DFT results

According to a thermal average over PBEsol's bands (fitted to HSE06's, with spin-orbit coupling), LiBe2AlTe4 (I-4, tetragonal) (carriers: holes) has a HSE06 hole conductivity mass m*_cond of 0.551 m₀.
At the r2SCANh level, LiRhSeS (P3m1, trigonal) shows a formation enthalpy of -0.98 eV/atom.
At the r2SCAN+rVV10 level, In2GaAlSe6 (Pm, monoclinic) shows a D_calc of 5.22 g/cc, an energy relative to competing phases of 26 meV/atom and an atomisation energy per atom of 3.57 eV/atom.
According to LDA, MgMoO4 (Cmcm) (remark: without LO-TO splitting) has a highest Γ-point phonon frequency of 971 1/cm.